Computed values

formula, system, functional, remark, result
unsupported 12-cation-layer (011) slab cleaved from ferroelectric o-Hf0.5Zr0.5O2 (Pca21), "polar axis: c, ordering: alternate Hf/Zr planes, supercell: 1×2, O²⁻ transferred from negative to positive face: 1 per 75 Å²", one-shot HSE06 on r2SCAN+rVV10 orbitals and geometries, not checked against measurements; the k-mesh can miss a band edge, IE (positive polar face) 6.56 eV; ionisation energy at the polarisation's negative face 6.56 eV; P+ surface electron affinity 1.91 eV; P− surface electron affinity 1.91 eV; calculated band gap (counting any surface states) 4.65 eV
free-standing (100) slab of tetragonal (P42/nmc) HfO2 with 8 cation layers, "orientation given for a 3.6 × 3.6 × 5.2 Å bulk cell, 1 × 2 nitrogen atoms replacing 1 × 3 oxygen atoms per 37 Å² cell on each face", one-shot HSE06 on r2SCAN+rVV10 orbitals and geometries, not checked against measurements; it may have no barrier to the lower form; only metastable; the k-mesh can miss a band edge, E_vac − E_VBM averaged over both surfaces 6.28 eV; electron affinity χ (two-surface average) 1.60 eV; calculated band gap (counting any surface states) 4.68 eV
"freestanding ZrO2 membrane with (001) faces and 6 cation layers, derived from the centrosymmetric Pbcn polymorph", "indices for (a, b, c) = (5.0, 5.6, 5.2) Å, 1 H2O(ads) per 28 Å² on each side", HSE06 on r2SCAN+rVV10 geometries, not checked against measurements; the Pbcn crystal isn't quite a minimum; it may have no barrier to the lower form; sensitive to the arrangement of H; only metastable; the k-mesh can miss a band edge, E_vac − E_VBM averaged over both surfaces 7.30 eV; electron affinity χ (two-surface average) 1.81 eV; calculated band gap (counting any surface states) 5.49 eV